Relaxed structures from a DFT study of Mg on Si's site at the perfect 60° dislocation in Si (Fd-3m)

They can include metastable forms and reference structures, such as a clean host or a free molecule. Learned potentials proposed many of the starting structures, and made any amorphous part.

The defect in the dipole's cell (MgSi575, charge -1, net moment 1 μB), relaxed in r2SCAN:
576
Lattice="18.2425 -18.9558 -1.0481 21.6862 18.9558 0.6063 0 0 15.3992" pbc="T T T"
Si 23.815 -0.399 -0.193
Si 25.943 0.477 -0.197
Si 17.619 -2.762 -0.062
Si 19.828 -16.199 0.012
Si 22.112 -15.401 0.023
Si 22.254 -5.927 0.047
Si 15.471 -3.598 0.007
Si 22.071 -3.561 -0.028
Si 24.269 -2.743 -0.01
Si 15.483 -15.432 0.067
Si 15.636 -13.082 0.136
Si 22.275 -13.033 0.072
Si 17.841 -12.251 0.089
Si 24.548 -12.27 0.112
Si 17.887 -9.892 0.107
Si 24.594 -9.875 0.108
Si 20.097 -9.088 0.082
Si 13.498 -6.834 0.145
Si 20.044 -6.725 0.051
Si 26.842 -6.649 0.117
Si 15.639 -5.951 0.087
Si 29.101 -3.315 0.111
Si 11.297 -3.181 0.14
Si 13.538 -9.152 0.175
Si 26.851 -9.076 0.166
Si 29.102 -5.773 0.17
Si 11.339 -9.882 0.343
Si 31.568 -2.635 0.332
Si 10.893 -0.933 0.33
Si 32.239 -0.321 0.442
Si 9.128 -6.144 0.481
Si 38.812 -0.422 0.518
Si 34.514 0.4 0.516
Si 6.913 -6.785 0.603
Si 9.144 -3.858 0.586
Si 34.95 2.735 0.729
Si 4.995 -2.746 0.756
Si 30.794 3.843 0.892
Si 33.023 6.769 0.88
Si 5.439 -0.411 0.969
Si 7.712 0.309 1.039
Si 1.158 0.414 0.978
Si 30.808 6.127 1.001
Si 29.052 0.908 1.132
Si 8.402 2.618 1.134
Si 28.596 9.866 1.14
Si 28.64 3.156 1.33
Si 10.842 3.288 1.343
Si 10.842 5.739 1.299
Si 26.437 6.816 1.334
Si 13.095 9.034 1.33
Si 26.398 9.135 1.307
Si 24.304 13.069 1.35
Si 17.673 5.914 1.434
Si 24.29 5.948 1.396
Si 13.1 6.618 1.371
Si 19.884 6.712 1.431
Si 19.834 9.076 1.402
Si 15.345 9.86 1.38
Si 22.045 9.884 1.376
Si 22.097 12.242 1.396
Si 15.392 12.258 1.372
Si 17.671 13.021 1.419
Si 24.464 15.42 1.42
Si 15.619 2.724 1.495
Si 22.304 2.751 1.538
Si 17.825 3.549 1.513
Si 24.449 3.598 1.476
Si 17.88 15.388 1.486
Si 20.151 16.189 1.49
Si 13.971 -0.458 1.673
Si 20.532 -0.411 1.723
Si 27.181 -0.289 1.733
Si 16.108 0.388 1.66
Si 22.71 0.407 1.726
Si 18.759 -15.398 1.947
Si 18.74 -3.57 1.882
Si 25.536 -3.499 1.928
Si 14.368 -2.809 1.925
Si 20.919 -2.76 1.874
Si 16.523 -16.236 1.97
Si 18.929 -13.038 2.003
Si 21.168 -12.237 1.997
Si 21.219 -9.87 2.007
Si 16.792 -9.1 2.038
Si 23.457 -9.079 2.022
Si 16.734 -6.746 2.013
Si 23.418 -6.699 1.984
Si 18.917 -5.93 1.968
Si 25.654 -5.884 2.019
Si 12.36 -3.91 2.045
Si 27.782 -2.608 1.977
Si 14.573 -12.264 2.068
Si 14.609 -9.927 2.096
Si 27.975 -9.919 2.112
Si 30.227 -6.615 2.136
Si 12.434 -6.192 2.123
Si 32.52 -5.878 2.246
Si 10.235 -9.164 2.306
Si 32.642 -3.49 2.284
Si 34.997 -2.761 2.35
Si 31.172 0.708 2.263
Si 10.229 -6.865 2.367
Si 35.506 -0.428 2.439
Si 8.129 -2.952 2.546
Si 37.776 0.382 2.457
Si 5.867 -5.964 2.552
Si 5.944 -3.638 2.647
Si 33.953 3.612 2.671
Si 10.847 -0.9 2.774
Si 31.748 2.934 2.76
Si 34.053 5.942 2.776
Si 2.2 -0.397 2.902
Si 4.486 0.406 2.939
Si 8.571 -0.671 2.958
Si 4.957 2.744 2.996
Si 29.715 6.827 2.976
Si 29.696 9.13 3.037
Si 7.303 3.466 3.061
Si 7.421 5.858 3.094
Si 27.55 6.044 3.239
Si 9.71 6.601 3.199
Si 11.965 9.902 3.223
Si 25.309 9.935 3.226
Si 12.149 2.623 3.323
Si 14.289 5.868 3.314
Si 16.52 6.693 3.348
Si 23.183 6.742 3.315
Si 16.482 9.073 3.314
Si 23.133 9.092 3.293
Si 18.722 9.86 3.33
Si 18.775 12.228 3.341
Si 25.347 12.261 3.259
Si 21.017 13.031 3.335
Si 25.556 2.8 3.409
Si 14.397 3.488 3.388
Si 21.167 3.56 3.442
Si 27.647 3.718 3.364
Si 21.003 5.919 3.361
Si 21.211 15.39 3.402
Si 23.45 16.221 3.379
Si 12.688 0.305 3.503
Si 18.985 2.75 3.458
Si 17.214 -0.425 3.625
Si 19.375 0.404 3.616
Si 23.924 -0.389 3.673
Si 26.094 0.489 3.669
Si 22.103 -3.553 3.81
Si 17.617 -2.769 3.792
Si 24.322 -2.738 3.829
Si 19.824 -16.196 3.861
Si 15.465 -15.432 3.902
Si 22.107 -15.393 3.872
Si 22.273 -13.027 3.921
Si 17.839 -12.252 3.936
Si 20.1 -9.085 3.93
Si 20.048 -6.72 3.896
Si 15.636 -5.959 3.942
Si 22.261 -5.921 3.896
Si 15.475 -3.604 3.85
Si 11.22 -3.001 3.856
Si 15.629 -13.078 3.973
Si 24.546 -12.264 3.959
Si 17.888 -9.892 3.955
Si 24.593 -9.871 3.957
Si 26.85 -9.072 4.018
Si 13.509 -6.875 4.05
Si 26.838 -6.645 3.972
Si 29.091 -5.76 4.038
Si 29.079 -3.309 3.975
Si 13.54 -9.185 4.054
Si 11.335 -9.907 4.198
Si 31.509 -2.641 4.196
Si 32.058 -0.303 4.21
Si 9.137 -6.098 4.319
Si 34.405 0.407 4.328
Si 6.923 -6.757 4.445
Si 9.137 -3.8 4.412
Si 38.81 -0.428 4.369
Si 5.029 -2.748 4.622
Si 34.922 2.733 4.563
Si 33.012 6.74 4.738
Si 1.139 0.419 4.819
Si 30.8 3.781 4.77
Si 5.545 -0.422 4.859
Si 30.798 6.08 4.863
Si 7.887 0.29 4.976
Si 8.437 2.627 4.994
Si 28.6 9.891 4.984
Si 26.426 6.856 5.129
Si 26.395 9.166 5.127
Si 10.859 3.3 5.201
Si 10.848 5.75 5.152
Si 24.289 5.958 5.23
Si 13.099 6.639 5.214
Si 13.086 9.067 5.172
Si 15.343 9.865 5.23
Si 22.048 9.881 5.229
Si 22.101 12.24 5.25
Si 15.388 12.26 5.232
Si 24.313 13.063 5.211
Si 15.612 2.718 5.342
Si 28.715 2.98 5.322
Si 24.434 3.61 5.307
Si 17.672 5.909 5.286
Si 19.885 6.707 5.284
Si 19.837 9.072 5.254
Si 17.665 13.019 5.267
Si 17.836 15.386 5.319
Si 24.491 15.417 5.283
Si 20.123 16.186 5.327
Si 22.294 2.756 5.376
Si 17.823 3.542 5.364
Si 13.841 -0.505 5.496
Si 20.539 -0.411 5.547
Si 16.007 0.372 5.496
Si 22.701 0.412 5.536
Si 18.743 -3.574 5.724
Si 20.919 -2.761 5.703
Si 27.24 -0.312 5.671
Si 16.506 -16.233 5.813
Si 18.75 -15.402 5.795
Si 21.165 -12.24 5.848
Si 23.415 -6.702 5.837
Si 18.926 -5.932 5.817
Si 12.288 -3.741 5.81
Si 25.531 -3.504 5.794
Si 14.372 -2.813 5.764
Si 18.925 -13.042 5.853
Si 14.591 -12.278 5.924
Si 21.216 -9.872 5.857
Si 16.798 -9.098 5.888
Si 23.455 -9.083 5.875
Si 16.743 -6.743 5.862
Si 12.386 -6.066 5.939
Si 25.65 -5.888 5.879
Si 27.783 -2.636 5.856
Si 14.627 -9.952 5.956
Si 27.975 -9.912 5.965
Si 30.221 -6.599 6.007
Si 10.238 -9.146 6.146
Si 32.514 -5.864 6.102
Si 32.631 -3.472 6.146
Si 10.22 -6.844 6.206
Si 34.989 -2.755 6.198
Si 31.369 0.651 6.229
Si 35.462 -0.417 6.253
Si 37.753 0.386 6.288
Si 5.884 -5.959 6.408
Si 8.191 -2.952 6.421
Si 29.089 0.881 6.41
Si 5.989 -3.63 6.514
Si 33.998 3.621 6.536
Si 31.81 2.935 6.636
Si 34.071 5.947 6.631
Si 2.18 -0.393 6.726
Si 4.447 0.418 6.745
Si 4.957 2.749 6.835
Si 29.707 6.849 6.815
Si 8.773 -0.728 6.916
Si 7.303 3.482 6.901
Si 7.421 5.869 6.939
Si 29.7 9.148 6.876
Si 9.71 6.609 7.048
Si 27.571 3.891 7.131
Si 27.502 6.173 7.058
Si 23.141 9.087 7.146
Si 11.963 9.914 7.079
Si 25.327 9.91 7.086
Si 25.365 12.246 7.116
Si 12.152 2.592 7.181
Si 25.536 2.831 7.229
Si 14.394 3.479 7.235
Si 14.285 5.862 7.156
Si 21.013 5.917 7.212
Si 16.515 6.689 7.197
Si 23.196 6.735 7.167
Si 16.478 9.071 7.163
Si 18.718 9.858 7.176
Si 18.77 12.226 7.188
Si 21.011 13.028 7.181
Si 21.201 15.387 7.231
Si 23.434 16.225 7.209
Si 18.992 2.749 7.308
Si 21.176 3.557 7.295
Si 17.216 -0.421 7.442
Si 12.752 0.278 7.425
Si 19.39 0.401 7.447
Si 23.804 -0.396 7.5
Si 25.922 0.501 7.46
Si 22.067 -3.56 7.644
Si 17.62 -2.763 7.635
Si 19.828 -16.199 7.707
Si 22.112 -15.401 7.72
Si 20.046 -6.724 7.749
Si 22.255 -5.925 7.749
Si 15.472 -3.599 7.705
Si 24.261 -2.742 7.661
Si 15.481 -15.433 7.767
Si 15.635 -13.083 7.834
Si 22.275 -13.033 7.77
Si 17.84 -12.252 7.788
Si 24.549 -12.269 7.812
Si 17.887 -9.892 7.806
Si 24.595 -9.874 7.81
Si 20.097 -9.088 7.781
Si 13.498 -6.834 7.844
Si 26.84 -6.643 7.83
Si 15.639 -5.951 7.786
Si 11.299 -3.181 7.842
Si 13.538 -9.152 7.874
Si 26.85 -9.071 7.873
Si 29.09 -5.749 7.922
Si 29.056 -3.285 7.869
Si 11.339 -9.882 8.042
Si 10.894 -0.933 8.031
Si 31.538 -2.634 8.089
Si 9.128 -6.144 8.182
Si 38.811 -0.422 8.206
Si 32.227 -0.323 8.155
Si 34.505 0.398 8.223
Si 6.914 -6.785 8.304
Si 9.145 -3.858 8.288
Si 34.947 2.733 8.43
Si 4.996 -2.747 8.454
Si 30.793 3.843 8.595
Si 33.023 6.769 8.579
Si 5.44 -0.412 8.667
Si 7.713 0.309 8.737
Si 1.157 0.413 8.669
Si 30.808 6.128 8.7
Si 8.403 2.618 8.832
Si 28.596 9.866 8.84
Si 29.036 0.904 8.859
Si 28.64 3.155 9.033
Si 10.843 3.289 9.041
Si 10.842 5.741 8.996
Si 26.437 6.817 9.035
Si 13.092 9.043 9.012
Si 26.397 9.135 9.008
Si 24.305 13.068 9.048
Si 17.675 5.913 9.132
Si 24.291 5.944 9.093
Si 13.098 6.623 9.055
Si 19.886 6.711 9.13
Si 19.835 9.075 9.101
Si 15.342 9.866 9.077
Si 22.046 9.881 9.075
Si 22.097 12.24 9.095
Si 15.384 12.265 9.088
Si 17.666 13.022 9.114
Si 24.465 15.419 9.116
Si 15.621 2.723 9.193
Si 22.302 2.752 9.236
Si 17.828 3.548 9.212
Si 24.45 3.594 9.168
Si 17.869 15.39 9.152
Si 20.145 16.189 9.165
Si 13.974 -0.458 9.373
Si 20.529 -0.411 9.42
Si 27.107 -0.238 9.385
Si 16.112 0.387 9.36
Si 22.704 0.41 9.422
Si 18.763 -15.399 9.644
Si 18.745 -3.569 9.577
Si 25.479 -3.491 9.598
Si 14.373 -2.809 9.625
Si 20.925 -2.76 9.561
Si 27.617 -2.504 9.628
Si 16.529 -16.236 9.666
Si 18.93 -13.038 9.701
Si 21.168 -12.239 9.696
Si 21.218 -9.871 9.705
Si 16.793 -9.099 9.737
Si 23.454 -9.082 9.724
Si 16.736 -6.746 9.711
Si 23.423 -6.699 9.686
Si 18.919 -5.93 9.666
Si 25.656 -5.881 9.734
Si 12.363 -3.91 9.746
Si 14.575 -12.263 9.768
Si 14.61 -9.927 9.795
Si 27.977 -9.924 9.815
Si 12.434 -6.192 9.822
Si 30.222 -6.649 9.869
Si 10.235 -9.165 10.005
Si 32.512 -5.865 9.962
Si 32.706 -3.472 10.009
Si 35.035 -2.765 10.029
Si 31.173 0.698 9.988
Si 10.229 -6.865 10.067
Si 35.527 -0.427 10.135
Si 37.788 0.382 10.149
Si 8.127 -2.952 10.247
Si 5.866 -5.963 10.252
Si 5.942 -3.637 10.348
Si 33.955 3.613 10.374
Si 10.848 -0.9 10.476
Si 31.748 2.931 10.459
Si 34.054 5.942 10.475
Si 2.197 -0.397 10.597
Si 4.483 0.405 10.636
Si 8.57 -0.67 10.658
Si 4.955 2.741 10.694
Si 29.714 6.827 10.676
Si 29.696 9.129 10.736
Si 7.301 3.463 10.759
Si 7.42 5.853 10.793
Si 27.549 6.045 10.941
Si 9.709 6.598 10.897
Si 11.975 9.887 10.91
Si 25.308 9.936 10.926
Si 12.149 2.623 11.022
Si 14.287 5.873 11.006
Si 16.52 6.693 11.045
Si 23.186 6.735 11.016
Si 16.481 9.073 11.011
Si 23.134 9.088 10.994
Si 18.72 9.862 11.026
Si 18.775 12.231 11.037
Si 25.345 12.262 10.959
Si 21.016 13.031 11.03
Si 25.547 2.808 11.112
Si 14.397 3.492 11.083
Si 21.169 3.561 11.143
Si 27.643 3.718 11.065
Si 21.003 5.92 11.061
Si 21.202 15.391 11.088
Si 23.443 16.22 11.07
Si 12.69 0.305 11.202
Si 18.988 2.749 11.159
Si 17.218 -0.424 11.328
Si 19.379 0.402 11.318
Si 23.908 -0.386 11.372
Si 26.069 0.502 11.362
Si 22.088 -3.552 11.51
Si 17.627 -2.768 11.493
Si 24.294 -2.737 11.519
Si 19.823 -16.2 11.56
Si 15.489 -15.414 11.601
Si 22.102 -15.402 11.57
Si 22.265 -13.039 11.62
Si 17.847 -12.245 11.635
Si 20.101 -9.083 11.629
Si 20.049 -6.719 11.596
Si 15.638 -5.958 11.641
Si 22.26 -5.921 11.595
Si 15.483 -3.603 11.551
Mg 29.208 -3.236 11.612
Si 11.221 -3.001 11.555
Si 15.64 -13.066 11.673
Si 24.534 -12.283 11.659
Si 17.891 -9.887 11.655
Si 24.579 -9.899 11.656
Si 26.824 -9.103 11.718
Si 13.511 -6.875 11.749
Si 26.847 -6.698 11.673
Si 13.542 -9.185 11.754
Si 29.079 -5.86 11.772
Si 11.336 -9.907 11.897
Si 31.709 -2.561 11.946
Si 32.179 -0.266 11.916
Si 9.136 -6.098 12.019
Si 34.47 0.455 12.03
Si 6.923 -6.757 12.145
Si 9.137 -3.799 12.111
Si 38.815 -0.429 12.066
Si 5.02 -2.748 12.321
Si 34.957 2.763 12.264
Si 33.013 6.741 12.437
Si 1.14 0.416 12.517
Si 30.801 3.782 12.469
Si 5.54 -0.423 12.558
Si 30.799 6.08 12.562
Si 7.883 0.289 12.675
Si 8.435 2.625 12.693
Si 28.599 9.89 12.684
Si 26.424 6.857 12.83
Si 26.393 9.168 12.827
Si 10.857 3.298 12.9
Si 10.848 5.747 12.851
Si 24.29 5.953 12.937
Si 13.1 6.633 12.911
Si 13.089 9.055 12.869
Si 15.344 9.862 12.928
Si 22.046 9.882 12.927
Si 22.099 12.242 12.948
Si 15.396 12.255 12.929
Si 24.31 13.064 12.91
Si 15.61 2.723 13.042
Si 28.716 2.974 13.018
Si 24.437 3.602 13.022
Si 17.671 5.91 12.984
Si 19.884 6.709 12.983
Si 19.834 9.075 12.953
Si 17.67 13.018 12.966
Si 17.855 15.385 13.015
Si 24.48 15.419 12.981
Si 20.132 16.185 13.023
Si 22.294 2.758 13.081
Si 17.824 3.542 13.064
Si 13.842 -0.503 13.196
Si 16.007 0.376 13.196
Si 22.703 0.415 13.242
Si 20.541 -0.412 13.254
Si 18.749 -3.572 13.432
Si 20.927 -2.76 13.415
Si 27.218 -0.292 13.374
Si 16.515 -16.231 13.514
Si 18.755 -15.403 13.497
Si 21.164 -12.243 13.548
Si 23.412 -6.709 13.535
Si 18.927 -5.931 13.517
Si 12.291 -3.741 13.508
Si 25.472 -3.522 13.499
Si 14.375 -2.812 13.463
Si 18.925 -13.042 13.553
Si 14.594 -12.275 13.624
Si 21.214 -9.875 13.557
Si 16.799 -9.096 13.588
Si 23.451 -9.091 13.572
Si 16.744 -6.742 13.563
Si 12.386 -6.066 13.638
Si 25.648 -5.907 13.563
Si 14.628 -9.95 13.656
Si 27.977 -9.923 13.661
Si 30.238 -6.67 13.682
Si 27.629 -2.588 13.667
Si 10.239 -9.147 13.845
Si 32.521 -5.867 13.792
Si 32.744 -3.471 13.841
Si 10.22 -6.844 13.905
Si 35.053 -2.761 13.924
Si 31.393 0.656 13.912
Si 35.491 -0.414 13.955
Si 37.769 0.386 13.993
Si 5.883 -5.958 14.107
Si 8.187 -2.951 14.12
Si 29.104 0.865 14.083
Si 5.985 -3.628 14.212
Si 34.003 3.625 14.235
Si 31.814 2.937 14.334
Si 34.073 5.95 14.331
Si 2.176 -0.393 14.429
Si 4.444 0.416 14.447
Si 4.954 2.747 14.536
Si 29.707 6.847 14.514
Si 8.771 -0.727 14.616
Si 7.301 3.478 14.601
Si 7.418 5.862 14.639
Si 29.7 9.147 14.576
Si 9.708 6.602 14.748
Si 27.571 3.887 14.827
Si 27.502 6.17 14.756
Si 23.139 9.09 14.845
Si 11.98 9.875 14.796
Si 25.326 9.911 14.786
Si 25.363 12.248 14.815
Si 12.151 2.592 14.88
Si 14.392 3.482 14.937
Si 14.282 5.865 14.86
Si 21.011 5.919 14.913
Si 16.515 6.688 14.896
Si 23.194 6.737 14.868
Si 16.479 9.068 14.861
Si 18.717 9.859 14.877
Si 18.773 12.227 14.889
Si 21.012 13.03 14.882
Si 21.194 15.389 14.94
Si 23.428 16.225 14.915
Si 18.991 2.75 15.01
Si 25.542 2.819 14.953
Si 21.175 3.559 14.997
Si 17.215 -0.419 15.144
Si 12.751 0.279 15.124
Si 19.39 0.402 15.15
